When the etch step (*Ge)2GeBr2 + HBr(g) → (*Ge)GeBr3 + *GeH (HBr breaking the Ge-Ge back bond; once the site has reacted with 1 Br2) on dimerized Ge(100)-(2×1) with one terminal Ge-Br bond per dimer atom (1.28 nm² cell) is calculated with HSE06-D3(BJ)//r²SCAN+rVV10 (remark: includes the strain of a crowded layer; its k-points omit Γ, so the gap may be too wide; one ligand starts as a bridge to another atom; other bonds change too), the calculated gap of the thin slab with its surface states (at the transition state) is 1.30 eV.
When a Ga atom (bonded to 3 N at 1.90 to 1.93 Å; 1.9 Å from the defect's centre; 0.8 Å into the GaN from the interface at the Ga face (0001) of GaN) at an N vacancy (charge +1; 1.4 Å into the GaN from the interface at the Ga face (0001) of GaN) in a stack of Si3N4/GaN stack with interfaces on the polar GaN faces is calculated with r²SCAN ΔSCF on HSE06 geometries (remark: atoms' shifts narrowly missed their lab check; one small model of the interface), the core-level Ga 2p binding-energy shift (relative to the mean line inside the GaN without the defect) is 0.54 eV.
When wz-Al0.67Sc0.33N with a cation-site Y concentration of 8.33% ((0001) film at 0% biaxial strain, one quasi-random Al28Sc16Y4N48 cell, single domain) is calculated with DFT-LDA (remark: the same calculation in r2SCAN+rVV10 missed its lab check), the piezoelectric constant d33,f of a clamped film (along its normal) is 16.73 pm/V.
When initially clean rutile TiO2(110) with 7.8 O atoms per nm² each replaced by 2 F atoms (1.15 nm² cell) is calculated with r²SCAN+rVV10 (remark: a rebuilt layer, which a real surface needn't reach; sensitive to the slab's thickness), the mean Bader charge (added F bonded to 2 Ti) is -0.70 e and the mean F-Ti bond length (added F bonded to 2 Ti) is 1.994 Å.
When ScPtP [Pnma] (r2SCAN structure, axes b < a < c) is calculated with HSE06 + Boltzmann transport with a constant mean free path (remark: the same calculation in r2SCAN missed its lab check; its Fermi surface is small, so slight doping could change this greatly), the ordinary weak-field Hall coefficient at 295 K (negative if electron-like) (field along a) is 36.1 ×10⁻¹⁰ m³/C, the ordinary weak-field Hall coefficient at 295 K (negative if electron-like) (field along b) is 16.7 ×10⁻¹⁰ m³/C, the ordinary weak-field Hall coefficient at 295 K (negative if electron-like) (field along c) is -55.6 ×10⁻¹⁰ m³/C and the ordinary weak-field Hall coefficient at 295 K (negative if electron-like) (averaged over directions) is -0.953 ×10⁻¹⁰ m³/C.
We ran RPBE-D3//r²SCAN+rVV10 on AlMe2Cl adsorbed on Si(111), with one CH3 on each top Si atom (coverage 0.87 per nm², intact) (remark: not checked against measurements) and found that its adsorption energy (against half a free [AlMe2Cl]2 molecule) is 0.16 eV.
When H_ad on the Si-terminated surface of (210)-oriented TiSi (cell edges b < c < a) is calculated with rev-vdW-DF2 (remark: this method missed its lab check), the formation energy (against H2(g)) is -0.24 eV.
We ran optB88-vdW//rev-vdW-DF2 on the CuAl (110) surface [C2/m] (outer planes as cut: Al/Al/Cu/Al at depths of 0.0/0.5/0.9/1.3 Å, axes: 12.1 × 4.1 × 6.9 Å) (remark: not checked against measurements) and found that its work function is 4.6 eV.